First-principles data

Within r²SCAN, NbV3Mn4 [Pmmm] is found to have a niobium site moment of -0.85 μ_B.
orthorhombic Cu1 Sc2 Sn6 [Cmmm] was studied in r²SCAN, where its ε′(633 nm) equals -9.9 and its absorptive part ε2 of the complex permittivity for 633 nm light equals 32.
trigonal Cs3 La1 O6 Sb2 [P-3m1] was studied in r²SCAN, where its ΔE(VB1–VB2) equals 0.27 eV.
tetragonal B1 Cu1 O2 [I-42d] was studied in r²SCAN shifted to the HSE06 gap, where its long-wavelength index of refraction equals 1.94, its ε∞ equals 3.78, its real part of the complex refractive index at 589 nm equals 1.98, its long-wavelength Δn equals 0.020, its Δn at 589 nm equals 0.019 and its reciprocal dispersive power equals 37.
Within r²SCAN, orthorhombic Ag1 O3 Sr2 [Immm] is found to have an elastic tensor component C11 of 137 GPa, an elastic tensor component C12 of 29.8 GPa, an elastic tensor component C13 of 44.0 GPa, an elastic tensor component C22 of 230 GPa, an elastic tensor component C23 of 94.5 GPa and an elastic tensor component C33 of 229 GPa.
Within r²SCAN+rVV10, tetragonal As4 Ba4 Ti1 [P4_2/nmc] is found to have an electron effective mass for density of states calculations of 0.99 m_e, a Nc at 300 K of 2.5e+19 cm⁻³, an energy difference between the first and second conduction bands of 0.05 eV, an effective hole mass of 0.82 m_e, a valence-band density-of-states effective mass of 1.5 m_e and an effective density of states at the valence band edge at 300 K of 4.7e+19 cm⁻³.
monoclinic Mo2 Nb1 Ta8 [C2/m] was studied in r²SCAN, where its Vzz(Nb) equals 1.11 ×10²¹ V/m², its ηQ(Nb) equals 0.14, its magnitude of CQ(Nb) equals 8.62 MHz, its position of the highest-frequency peak in the niobium NQR spectrum equals 1.43 MHz, its Vzz(Mo) equals -0.97 ×10²¹ V/m² and its ηQ(Mo) equals 0.49.
orthorhombic Bi2 Ir2 Nb1 Sc1 [Pmn2_1] was studied in r²SCAN, where its magnitude of CQ(Nb) equals 8.17 MHz and its position of the highest-frequency peak in the niobium NQR spectrum equals 1.29 MHz.
orthorhombic Ca2 Li1 Si3 [Pnnm] was studied in r²SCAN, where its modulus of rigidity (G) equals 39.1 GPa, its Young modulus equals 94.0 GPa, its lateral contraction ratio ν equals 0.20, its density equals 2.21 g/cc, its bulk modulus B equals 51.9 GPa and its universal anisotropic index equals 0.12.
Within r²SCAN+rVV10, triclinic C14H12N4 [P-1] is found to have a ⟨q_Bader⟩(C) of 0.26 e, a ⟨q_Bader⟩(H) of 0.14 e and a ⟨q_Bader⟩(N) of -1.33 e.
tetragonal Co1 Fe4 Pt1 Si2 [P-4m2] was studied in r²SCAN, where its density of states at the Fermi level equals 0.21 per eV per atom.
Within r²SCAN, LaY2Rh [Pnma] is found to have a μ0M of 0.043 T and a Fermi-level spin polarization of 16 %.